Computed values

NiCuAl2 intermetallic (Fm-3m) was studied in r²SCAN+rVV10, where its ΔEf equals -0.46 eV per atom.